DFT results

r2SCAN meta-GGA predicts that Zr2InN MAX phase has a resistivity temperature coefficient α at 300 K of 0.39 % per K, an electrical resistivity at 77 K of 4.0 μΩ cm, a ρ_wire (8 nm, 300 K, best of three axes) of 48 μΩ cm, a 300 K current-weighted mean free path of conduction electrons of 6.6 nm, a Drude relaxation time at 300 K of 11 fs and a κ_e (Wiedemann–Franz, 300 K) of 23 W/mK.

HSE06 with spin–orbit coupling predicts that conduction electrons in β-CuI (P-3m1) has a S at carrier concentration 1e+18 cm⁻³ and T = 300 K of -315 μV/K, a S at carrier concentration 1e+19 cm⁻³ and T = 300 K of -138 μV/K and a S at carrier concentration 1e+20 cm⁻³ and T = 300 K of -38 μV/K.